Simulation summary

HfZr2Ni3Al3 in Amm2, #38 | r2SCAN | elastic stiffness C11: 187 GPa | elastic stiffness C12: 134 GPa | elastic stiffness C13: 131 GPa | elastic stiffness C22: 245 GPa | elastic stiffness C23: 76.2 GPa | elastic stiffness C33: 248 GPa
La4Zn2N in C2/m, #12 | r2SCAN | elastic stiffness C11: 59.3 GPa | elastic stiffness C12: 30.7 GPa | elastic stiffness C13: 45.6 GPa | elastic stiffness C22: 65.4 GPa | elastic stiffness C23: 40.3 GPa | elastic stiffness C33: 75.2 GPa
C16H16CdO10S in C2, #5 | r²SCAN+rVV10 | elastic stiffness C46: 3.5 GPa
ZnAuO2 in R-3m, #166 | r2SCAN | elastic stiffness C11: 162 GPa | elastic stiffness C12: 113 GPa | elastic stiffness C13: 111 GPa | elastic stiffness C33: 501 GPa | elastic stiffness C44: 31.9 GPa | elastic stiffness C14: 2.1 GPa
Na2PtC2 in P-3m1, #164 | r2SCAN | elastic stiffness C11: 51.1 GPa | elastic stiffness C12: 22.1 GPa | elastic stiffness C13: 15.4 GPa | elastic stiffness C33: 479 GPa | elastic stiffness C44: 9.1 GPa | elastic stiffness C14: -6.3 GPa
Zr4Co2AsP in Pm | r2SCAN | elastic stiffness C44: 102 GPa | elastic stiffness C55: 79.9 GPa | elastic stiffness C66: 98.9 GPa | elastic stiffness C15: -8.6 GPa | elastic stiffness C25: 3.8 GPa | elastic stiffness C35: -13.2 GPa
ordered Ta0.5Nb0.5RhSn in Pm, #6 | r2SCAN | elastic stiffness C46: 0.0 GPa
natalyite (NaVSi2O6) | r²SCAN+U | elastic stiffness C46: -3.6 GPa
Zr3Ru in Immm, #71 | r2SCAN | elastic stiffness C11: 214 GPa | elastic stiffness C12: 65.4 GPa | elastic stiffness C13: 85.1 GPa | elastic stiffness C22: 206 GPa | elastic stiffness C23: 75.7 GPa | elastic stiffness C33: 198 GPa
MoMn4Zn in F-43m, #216 | r2SCAN | elastic stiffness C11: 220 GPa | elastic stiffness C12: 75.4 GPa | elastic stiffness C44: 91.9 GPa
Mg4PdGa2 in Cmmm, #65 | r2SCAN | elastic stiffness C44: 60.5 GPa | elastic stiffness C55: 38.4 GPa | elastic stiffness C66: 52.8 GPa
Gd3RuO7 in Cmcm, #63 | r2SCAN | elastic stiffness C11: 302 GPa | elastic stiffness C12: 113 GPa | elastic stiffness C13: 126 GPa | elastic stiffness C22: 202 GPa | elastic stiffness C23: 59.4 GPa | elastic stiffness C33: 284 GPa
KAs4O6Br in P6/mmm | r²SCAN+rVV10 | elastic stiffness C11: 167 GPa | elastic stiffness C12: 63.3 GPa | elastic stiffness C13: 10.6 GPa | elastic stiffness C33: 42.7 GPa | elastic stiffness C44: 5.1 GPa
C6H16O4SSn in P-1, #2 | r²SCAN+rVV10 | elastic stiffness C11: 18.5 GPa | elastic stiffness C12: 4.2 GPa | elastic stiffness C13: 4.3 GPa | elastic stiffness C22: 34.7 GPa | elastic stiffness C23: 11.6 GPa | elastic stiffness C33: 22.2 GPa
Hf2Ti3Sb2 in C2/m | r2SCAN | elastic stiffness C46: 7.7 GPa
YO(OH) in P21/m, #11 | r2SCAN | elastic stiffness C44: 46.4 GPa | elastic stiffness C55: 57.9 GPa | elastic stiffness C66: 86.0 GPa | elastic stiffness C15: 6.2 GPa | elastic stiffness C25: 10.0 GPa | elastic stiffness C35: -9.8 GPa